First-principles data

ordered Hg₀.₅Zn₀.₅Te (#122) by r2SCAN -> lattice contribution to the thermal conductivity along a at room temperature (Boltzmann transport, r2SCAN functional) 1.03 W/m·K, κ_lat,b (300 K, BTE, r2SCAN) 1.03 W/m·K, lattice thermal conductivity κ_L in the c direction at room temperature from the phonon BTE with the r2SCAN functional 1.14 W/m·K, cutoff MFP giving half of the total lattice thermal conductivity at room temperature by the BTE with the r2SCAN meta-GGA 48.3 nm, average LTC at room temperature excluding isotope scattering, from r2SCAN Boltzmann transport calculations 1.07 W/m·K, relative weight of four-phonon processes in the scattering of heat-conducting phonons at room temperature (r2SCAN Boltzmann transport) 29.3 %
Sm₆ReO₁₂ (#14) by r2SCAN -> ΔE_f -3.3 eV per atom
NaBaCu2Sb2 (P-3m1) by r2SCAN+rVV10 -> average volume per atom 26 A^3/atom
V₂Ir₂Ge₉ (#44), temperature: 300, mass of: Ir, mass: 102.9 by Boltzmann equation in r2SCAN, with Ir's mass set to 102.9 -> average lattice thermal conductivity at room temperature (BTE, r2SCAN) with the atomic mass of one element changed 13.12 W/m·K, mean phonon thermal conductivity of the isotopically pure crystal at room temperature from the Boltzmann transport equation in r2SCAN, with the mass of one element altered 13.94 W/m·K, average frequency-normalised phonon broadening at room temperature from Boltzmann transport in r2SCAN with a modified mass for one element 0.49 %, relative coherence contribution to the lattice thermal conductivity at room temperature (BTE, r2SCAN, one element's mass changed) 1.80 %, 4-phonon to total scattering rate ratio τ_4ph⁻¹/τ_tot⁻¹ for heat-carrying modes with one element's mass rescaled (phonon BTE, r2SCAN, 300 K) 4.8 %, Λ_50 at room temperature (phonon BTE, r2SCAN, mass of one element changed) 137.9 nm
NaSbSe₂ (#227) by r2SCAN -> shear modulus 26 GPa, E 64 GPa
InGaAs2 (I-42d) by r2SCAN+rVV10 -> shear modulus 37 GPa, E 93 GPa
(101̄0) Co₂Al₂Si surface (#164), ISPIN = 1 by r2SCAN -> surface energy γ 2.2 J/m2
LuPt₂CdBi₂ (#122) by r2SCAN+rVV10 -> average volume per atom 24 A^3/atom
NiGe (#194) by r2SCAN -> B_0 155 GPa
ZnInSbTe (#9), start: r²SCAN, carriers: electrons by G₀W₀@r2SCAN, with spin-orbit coupling where it matters, averaged at 300 K, over all directions -> mean G₀W₀ electron effective mass 0.07 mₑ
Nb6V4O11 (P-3m1) by r2SCAN+U -> average volume per atom 11 A^3/atom
Cs7Li4TlTa4O16 (Pm), (100) surface by r2SCAN -> surface energy γ 0.2 J/m2
Cs₂Rb₂Se (#166) by r2SCAN -> shear modulus 2 GPa, E 5 GPa
Cu₂MgTiO₄ (#12) by a learned potential, harmonic, on a structure that the potential relaxed and DFT didn't -> minimum optical mode frequency at Γ from a machine-learning force field (MLFF, imaginary modes negative) 91 cm⁻¹, highest zone-centre mode wavenumber from an ML force field neglecting LO/TO splitting 746 cm⁻¹, minimum phonon frequency over cell-doubling q-points with a machine-learned interatomic potential (negative values denote imaginary frequencies) -40 cm⁻¹, largest imaginary phonon frequency from a machine-learning potential (given as negative, 0 if none) -40 cm⁻¹, upper limit of the phonon spectrum predicted by an ML potential 810 cm⁻¹
ordered W₀.₅Mo₀.₅O₃ (#7) by r2SCAN+U -> mass per unit volume 5.79 g cm⁻³, decomposition energy (negative if stable) 20 meV per atom
ordered Ta₁.₅Nb₁.₅Sn (#38) by r2SCAN -> shear modulus 58 GPa, E 156 GPa
Li₃LaTi₂Ta₂O₁₂ (#201) by HSE06 (remark: without LO-TO splitting) -> highest phonon wavenumber at q = 0 (without LO–TO splitting) 879 cm⁻¹
Mg₃Pt₄In₈ (#221) by r2SCAN+rVV10 -> net spin moment 0.0 μ_B/atom
Na2Ca2N (R-3m) by r2SCAN+rVV10, for the best-conducting or the mean polarisation -> photon energy at which the imaginary part of the interband dielectric function reaches 1 (highest-conductivity polarization or polarization average) 1.47 eV, lowest plasmon energy (best-conducting or mean polarization) 2.81 eV
(210) Pt₂TiO₆ surface (#34) by r2SCAN -> surface energy γ 1.5 J/m2
ordered BeTe₀.₅Se₀.₅ (#33) by DD-RSH-CAM with spin-orbit coupling -> computed band gap 3.5 eV
ZrPdSb (#62) by r2SCAN -> ΔE_f -0.8 eV per atom
Cs4NiVO6 (P-1) by r2SCAN+U -> computed band gap 2.1 eV
Ag₂ZnGeTe₄ (#82) by HSE06 -> computed band gap 0.9 eV